Calculated properties

crystal	space group	system	theory	remark	result
beta-Ga2O3	C2/m	Ir on Ga's site, charge +1, spin 1/2, on the Ga site with 6 O at a mean 2.00 Å, about Cs symmetry, nucleus: Ga with 6 O at 1.91 to 2.14 Å, 3.13 Å from the atom with the most spin, mean of 2 alike	DD-PBE0 on HSE06 geometries	the isotropic part lacks core polarization	⁶⁹Ga isotropic hyperfine coupling 21.4 MHz; Ga-69 dipolar hyperfine constant A_dip (A∥ = A_iso + 2A_dip) 1.23 MHz
an extra In atom in amorphous TiO2	-	Fermi level at mid-gap	r2SCAN+rVV10 on r2SCAN geometries	not checked against measurements; a learned potential made the glass	preferred charge state 3 e
Al3V	I4/mmm	site-exchange disorder, D022 structure, long-range order parameter 0.75, where 1 is ordered and 0 random, begun with parallel moments, atoms at rest, averaged over directions	LDA + Kubo-Greenwood on PBEsol geometries	not checked against measurements; unreliable and perhaps mostly an artifact, as the method gives even the perfect crystal a sizable resistivity; the host has few or slow carriers, so it may be off severalfold	single-spin-channel residual resistivity ρ_0 (spin parallel to the initial magnetisation) 500 μΩ cm; single-spin-channel residual resistivity ρ_0 (spin antiparallel to the initial magnetisation) 500 μΩ cm
initially unpassivated iridium (111) surface with oxygen adsorbed to an areal density of 5.2 atoms/nm²	-	reaction O(g) → O(surface), 0.76 nm² cell	RPBE//r2SCAN+rVV10	r2SCAN+rVV10 missed its lab check	mean energy of reaction for building up this coverage from zero -4.23 eV
amorphous mixed oxide of indium, gallium and zinc in the atomic proportions 2:3:1	-	O atom (bonded to 2 In and 1 Ga; 2.76 Å from the defect) at an O vacancy holding one H (charge +1; as H on metal; the missing O was bonded to 2 In and 2 Ga; nearest metals In at 2.1 Å, Ga at 2.2 Å, Ga at 2.4 Å, In at 2.5 Å and Zn at 2.9 Å)	r2SCAN	such values missed their lab check; a learned potential made the glass	oxygen-17 quadrupolar coupling C_Q 5.05 MHz; asymmetry parameter of the nuclear quadrupole interaction 0.38
baddeleyite-type HfO2	-	(V_{O} + N_{O}) complex, on the O site with 4 Hf neighbours at a mean 2.20 Å and the O site with 4 Hf neighbours at a mean 2.20 Å, net spin 0 μB at charge -1 and 1 μB at charge -2, in a metastable form at charge -2	HISS	the pair isn't bound at some charges; such values missed their lab check	vertical defect-to-conduction-band transition energy, initial charge -2 1.03 eV
C	Fd-3m	(H_{i} + C_{i}) complex, charge 0, Cs symmetry, local vibrational mode: the 2nd highest of 7, shared by the defect's C and H	r2SCAN	-	harmonic frequency 1882 cm^-1; ω_harm (defect H → D) 1867 cm^-1; vibrational frequency in the harmonic approximation with the defect's C labelled as ¹³C rather than ¹²C 1863 cm^-1; harmonic wavenumber for ¹²C → ¹³C substitution at a site 1.31 Å from the C atom of the defect 1854 cm^-1
parallel heterobilayer of MgCl2 on PtS2 with AbC BcA stacking	-	sites lettered from the bottom, anions in capitals, strained to a common lattice	rev-vdW-DF2 with spin-orbit coupling	not checked against measurements	theoretical E_gap 1.66 eV
ZnO	-	Pt_{Zn} center, neutral, 2 unpaired electrons, Pt relaxed off the site, 1e20 defects/cm³, averaged over directions	HSE06 (partly with r2SCAN force constants) + T-matrix and Boltzmann transport	the same calculation in r2SCAN missed its lab check; leaves out scattering by the defect's spin or reorientation	LTC at 300 K with a 20 nm boundary MFP 8.85 W/(m K); LTC at 300 K with a 100 nm boundary MFP 14.5 W/(m K); LTC at 300 K with a 1000 nm boundary MFP 19.2 W/(m K)
anatase TiO2(001) hydroxylated to 4.7 terminal OH groups/nm²	-	Ti atom (in C12H30N3Ti; bonded to 3 N, and to O of the surface) of the adsorbed product of the step O-H* + Ti(NEt2)4 → O-Ti(NEt2)3* + HNEt2, coverage 0.78 per nm²	HSE06 ΔSCF on r2SCAN+rVV10 geometries	its lab check passed, but had no case like this; the real surface's full reconstruction is left out; the product may have lower forms; less sure for a transition metal in a compound	Ti 2p3/2 relative binding energy (substrate line set to zero) -3.09 eV
amorphous ternary oxide containing gallium and zinc in a mole ratio of 5 to 1	-	Ga atom (bonded to 4 O; 2.95 Å from the defect) at interstitial H (charge +1; as a hydroxyl; nearest metals Ga at 2.3 Å, Zn at 2.3 Å, Ga at 2.7 Å, Ga at 3.0 Å and Ga at 3.6 Å)	r2SCAN	not checked against measurements; a learned potential made the glass; without the cell's charged background, about 0.2 eV higher per unit of positive charge; with the core hole its sign may differ	Ga 1s XPS binding energy shift (initial-state approximation) referenced to the mean of all Ga sites in the defect-free film 0.12 eV; ΔE_B(Ga 1s, initial state) with respect to the same site in the defect-free cell -0.13 eV
gaseous Mo(CO)5(SMe2)⁻	-	doublet, in loosely held pieces, anion of: pentacarbonyl(dimethyl sulfide)molybdenum	ωB97X-D3(BJ)	-	ZPE 3.193 eV
amorphous ternary oxide containing indium and gallium in a mole ratio of 1 to 2	-	O atom (bonded to 1 In and 2 Ga; 2.68 Å from the defect) at an O vacancy (charge 0; the missing O was bonded to 3 Ga; nearest metals Ga at 1.5 Å, Ga at 1.6 Å, Ga at 2.6 Å, In at 3.1 Å and Ga at 3.4 Å)	r2SCAN	not checked against measurements; a learned potential made the glass; with the core hole its sign may differ	O 1s XPS binding energy shift (initial-state approximation) referenced to the mean of all O sites in the defect-free film 0.14 eV; ΔE_B(O 1s, initial state) with respect to the same site in the defect-free cell -0.06 eV
β-Si3N4(0001) with 6.0 F and 6.0 NH per nm²	-	etch step (*N)SiF3 + CH3F(g) → *N(CH3) + SiF4(g) (CH3F breaking the last Si-N back bond; once the site has reacted with 2 HF), 1.50 nm² cell	rev-vdW-DF2//r2SCAN+rVV10	not checked against measurements	pre-reaction adsorption energy (negative = favorable) -0.38 eV; E(separated products) − E(separated reactants) -0.79 eV; reaction energy from separated reactants to adsorbed products -1.06 eV; desorption energy E_des of the volatile product 0.27 eV
near-interface O_C in SiO2/4H-SiC (polar faces)	-	0.5 Å into the 4H-SiC from interface 1, the Si face, (0001), of 4H-SiC against SiO2, at a site bonded to 4 Si	TASK	one site in one model; its depth differs with its charge; the same calculation in HSE06 missed its lab check	effective correlation energy U for defect charge q = +1 0.59 eV
amorphous InGaZnO4	-	Ga atom (bonded to 4 O; to 5 O without the defect; 2.36 Å from the defect) at an O vacancy (charge +2; the missing O was bonded to 2 In and 2 Ga; nearest metals In at 2.2 Å, Ga at 2.3 Å, Ga at 2.4 Å, In at 2.7 Å and Ga at 3.3 Å)	LAK on r2SCAN geometries	such values missed their lab check; a learned potential made the glass	⁷¹Ga quadrupole coupling constant (C_Q) 9.4 MHz
a-Sn-Zn-O (Sn:Zn = 1:1) containing an H_i defect	-	mean over sites	DD-PBE0 + transition-state theory with r2SCAN prefactors	a learned potential made the glass; not checked against measurements	log10 proton-transfer rate constant (s⁻¹) at 100 °C, O–H···O → O···H–O, lowest-barrier hop, q = +1 4.9; log10 proton-transfer rate constant (s⁻¹) at 250 °C, O–H···O → O···H–O, lowest-barrier hop, q = +1 7.2; log10 proton-transfer rate constant (s⁻¹) at 400 °C, O–H···O → O···H–O, lowest-barrier hop, q = +1 8.5
substitutional N_Si near the interface of SiO2 with an Si(001) substrate	-	2.9 Å into the Si from interface 2, at a site bonded to 4 Si	HISS	one site in one model; shallow levels aren't counted	stable charge state q for E_F = E_V (Si) 1 e; q(E_F = E_C), Si -1 e
short-circuited Mo(110)/HfO2(001)/Mo(110) capacitor with a polar Pca2_1 film	-	8 cation planes thick, bcc Mo strained to fit the film, abrupt single-domain model, polarization counted from cubic fluorite, with 1/2 O removed for each outermost cation at its top interface, polarized toward the top interface	RPBE on r2SCAN+rVV10 geometries	not checked against measurements	electric field across the film thickness (negative when opposing the polarisation) -4.0 MV/cm
a 5-atom Ni cluster on Pt(111)	-	unreacted with the surface	r2SCAN+rVV10	this method missed its lab check	energy of the heaped or upright form relative to the flat-lying form 0.98 eV
elementary step H2* → 2H* on Ru(0001) with a Cl precoverage of 6.9 × 10¹⁴ atoms/cm²	-	1.02 nm² cell	rev-vdW-DF2	this method missed its lab check on clean surfaces' barriers; any barrier to entering the layer is left out	transition-state energy relative to the gas-phase reactant 0.04 eV
reaction of [Zr(OH)4(H2O)2] with C6H6O3 in water to give [Zr(C6H5O3)(OH)3(H2O)] and 2 H2O	-	ligand, in any protonation state: maltolate	ωB97M-V/SMD//B3LYP-D4 with 12 explicit outer waters plus a DLPNO-CCSD(T) correction found without them	not checked against measurements, and ωB97M-V/SMD's mean absolute error on binding constants is 2.5 log units	log K_eq at 25 °C 7.5
zinc-blende InAs	F-43m	H on As's site, neutral, H relaxed off the site, like an interstitial beside a vacancy	r2SCAN + T-matrix	not checked against measurements; the host's gap nearly or wholly closes in this functional	lowest phonon scattering resonance frequency (sharp or broad) from phase-shift analysis 1.2 THz
bare 4H-SiC(11-20)	-	Si atom (in SiH3; bonded to 3 H, and to C of the surface) of reacted SiH4 (split into SiH3 (on C) and H (on Si)), coverage 0.93 per nm²	r2SCAN+rVV10	other products may be lower	minimum bond distance r_min(Si–H) 1.48 Å; max. Si-H bond distance 1.57 Å; r(Si_ads–C_surf) 1.84 Å; height above the topmost non-hydrogen atom of the adsorbate-free surface 1.5 Å